Simulation summary

| Crystal | Space group | Theory | Result |
|---|---|---|---|
| H6 K3 Mn1 | Fm3̄m | r²SCAN | nearest neighbours (Mn–H) 1.66 Å; nearest neighbours (K–H) 2.51 Å |
| C12H18CdN10O10P2 | P-1 | r2SCAN+rVV10 | nearest neighbours (P–O) 1.50 Å; nearest neighbours (Cd–O) 2.29 Å |
| B3 Br3 S3 | P2₁/c | r2SCAN+rVV10 | nearest neighbours (B–S) 1.80 Å; nearest neighbours (B–Br) 1.92 Å |
| Cu1 Si3 Sr1 | I4mm | r²SCAN | nearest neighbours (Cu–Si) 2.42 Å; nearest neighbours (Sr–Si) 3.22 Å |
| Cl6 Cr2 Rb1 | P3̄1m | r2SCAN+U+rVV10 | nearest neighbours (Cr–Cl) 2.42 Å; nearest neighbours (Rb–Cl) 3.23 Å |
| Bi1 Ni1 Zr3 | P2₁/m | r²SCAN | nearest neighbours (Ni–Ni) 2.37 Å; nearest neighbours (Zr–Ni) 2.41 Å; nearest neighbours (Zr–Bi) 3.00 Å |
| Cs2KIrF6 | Fm-3m | r²SCAN | nearest neighbours (Ir–F) 2.02 Å; nearest neighbours (K–F) 2.53 Å; nearest neighbours (Cs–F) 3.23 Å |
| Br6 Cs1 Np1 Tl1 | P3̄1c | r2SCAN+U | nearest neighbours (Np–Br) 2.78 Å; nearest neighbours (Tl–Br) 3.38 Å; nearest neighbours (Cs–Br) 3.65 Å |
| Tl2HgMnCl6 | C2/m | r2SCAN+U+rVV10 | nearest neighbours (Mn–Cl) 2.51 Å; nearest neighbours (Hg–Cl) 2.56 Å; nearest neighbours (Tl–Cl) 3.21 Å |
| Co3 F5 O1 | P1̄ | r2SCAN+U | nearest neighbours (Co–O) 1.73 Å; nearest neighbours (Co–F) 1.96 Å |
| Cu1 In1 S1 Te2 Zr1 | Cmcm | r²SCAN | nearest neighbours (Cu–S) 2.33 Å; nearest neighbours (Cu–Te) 2.59 Å; nearest neighbours (Zr–S) 2.65 Å; nearest neighbours (In–S) 3.16 Å |
| Au1 Pd1 Sc1 Zr1 | F4̄3m | r²SCAN | nearest neighbours (Sc–Au) 2.91 Å; nearest neighbours (Sc–Pd) 2.91 Å; nearest neighbours (Zr–Pd) 2.91 Å |
| Rb2 S4 Sm1 Tm1 | P2/m | r2SCAN+rVV10 | nearest neighbours (Tm–S) 2.73 Å; nearest neighbours (Sm–S) 2.80 Å; nearest neighbours (Rb–S) 3.27 Å |
| Ba7 Cl4 Co1 O21 V6 | Cmcm | r2SCAN+U | nearest neighbours (V–O) 1.67 Å; nearest neighbours (Co–O) 2.10 Å; nearest neighbours (Co–Cl) 2.54 Å; nearest neighbours (Ba–O) 2.67 Å; nearest neighbours (Ba–Cl) 3.16 Å |
| Hf1 Ni1 Si2 Zr1 | C2/m | r²SCAN | nearest neighbours (Ni–Si) 2.26 Å; nearest neighbours (Zr–Si) 2.70 Å; nearest neighbours (Hf–Si) 2.75 Å |
| In2 Sn3 Sr1 | C2/c | r²SCAN | nearest neighbours (Sn–Sn) 3.01 Å; nearest neighbours (In–In) 3.12 Å; nearest neighbours (Sr–Sn) 3.46 Å |
| Co2 Sn2 Ta1 V1 | Pm | r²SCAN | nearest neighbours (Co–Sn) 2.47 Å; nearest neighbours (V–Co) 2.49 Å; nearest neighbours (Ta–Co) 2.54 Å |
| Bi1 In4 Pd15 | P4/mmm | r²SCAN | nearest neighbours (Pd–In) 2.81 Å; nearest neighbours (Pd–Pd) 2.81 Å; nearest neighbours (Pd–Bi) 2.84 Å |
| Ru1 Si1 Sn1 Y2 | C2/m | r²SCAN | nearest neighbours (Ru–Si) 2.39 Å; nearest neighbours (Ru–Sn) 2.82 Å; nearest neighbours (Y–Si) 2.92 Å; nearest neighbours (Y–Ru) 2.97 Å |
| Ce2 Hf1 N5 V1 | Cmc2₁ | r²SCAN | nearest neighbours (V–N) 1.80 Å; nearest neighbours (Hf–N) 2.14 Å; nearest neighbours (Ce–N) 2.34 Å |
| Ba1 Cu2 Si1 | P6₃/mmc | r²SCAN | nearest neighbours (Cu–Si) 2.43 Å; nearest neighbours (Ba–Cu) 3.14 Å |
| C11H4O3S2 | P21 | r2SCAN+rVV10 | nearest neighbours (C–H) 1.08 Å; nearest neighbours (C–O) 1.22 Å; nearest neighbours (C–C) 1.39 Å; nearest neighbours (C–S) 1.69 Å |
| TiSbS4 | P2/m | r2SCAN+rVV10 | nearest neighbours (Ti–S) 2.44 Å; nearest neighbours (Sb–S) 2.56 Å |
| La2 Rh4 Zn3 | Cmce | r²SCAN | nearest neighbours (Rh–Zn) 2.55 Å; nearest neighbours (La–Rh) 2.82 Å |
| Ca2Pd2Sn | Immm | r²SCAN | nearest neighbours (Pd–Sn) 2.70 Å; nearest neighbours (Ca–Pd) 3.05 Å |
| Sb1 Tm1 | Pm3̄m | r2SCAN+rVV10 | nearest neighbours (Tm–Sb) 3.23 Å |
| Pd1 Sn1 Ti2 | I4/mmm | r²SCAN | nearest neighbours (Pd–Sn) 2.85 Å; nearest neighbours (Ti–Ti) 2.85 Å |
| Sc2Pd2Ge3 | Cmcm | r²SCAN | nearest neighbours (Ge–Ge) 2.40 Å; nearest neighbours (Pd–Ge) 2.44 Å; nearest neighbours (Sc–Ge) 2.87 Å |
| TlUF5 | P21/c | r2SCAN+U | nearest neighbours (U–F) 2.16 Å; nearest neighbours (Tl–F) 2.74 Å |
| Y8Ru | P-62m | r²SCAN | nearest neighbours (Y–Ru) 2.86 Å; nearest neighbours (Y–Y) 3.41 Å |
| Ni11 Zr9 | I4/m | r²SCAN | nearest neighbours (Zr–Ni) 2.61 Å |
| Sc6MnGa5 | Immm | r²SCAN | nearest neighbours (Sc–Ga) 2.81 Å; nearest neighbours (Sc–Mn) 2.91 Å |